Simulation summary

| Formula | Symmetry | Case | Functional | Remark | Result |
|---|---|---|---|---|---|
| chalcopyrite MgSnAs2 | - | - | r²SCAN | - | density 4.402 g/cm³; mean distance to the nearest neighbour 2.617 Å; lattice constant a 6.087 Å; lattice constant c 11.93 Å; mean distance from the Sn site to its 4 nearest neighbours 2.619 Å |
| WVGeSi3 | P4mm | - | GGA-PBEsol | - | density of states at the Fermi level 0.326 states/eV per atom |
| Ge6SSe2Te3 | C2 | -0.5% biaxial strain in the (001) plane | MACE-MPA-0 (machine-learned potential) | - | volume 25.4 Å³/atom |
| PbNbO3 | Pm-3m | - | r²SCAN | doubtful: it includes the strain energy of another functional's geometry | formation energy -2.22 eV/atom |
| ordered In0.375Al0.625N | P3m1 | [1-100]–[0001] shear strain: +0.75% | GGA-PBEsol | - | mean distance to the nearest neighbour 1.940 Å; shortest distance from Al to its first shell of neighbours 1.872 Å; longest distance from Al to its first shell of neighbours 1.965 Å |
| InAuO | P4/mmm | - | GGA-PBEsol | - | lowest optical phonon at the zone centre (negative if imaginary) -49.47 cm⁻¹ |
| Ru3Ni | P-6m2 | (0001) plane strained biaxially by +1% | PET-OMat-S (machine-learned potential) | - | volume 13.4 Å³/atom |
| Ba2NiMoO6 | Fm-3m | on the lattice of Sr2NiMoO6 | GGA-PBEsol | - | magnetic moment 0.20 μB/atom |